Computed values

| Compound | Symmetry | System | Functional | Remark | Workfunction [eV] |
|---|---|---|---|---|---|
| Co₂RhHf₃ | Cmmm | (100) surface plane, 6.7 Å film | DFT (PBEsol) | - | 4.1 |
| FeMnS₃ | P2₁/m | (100) surface plane, 11.1 Å film | hybrid DFT (HSE06) | doubtful | 6.0 |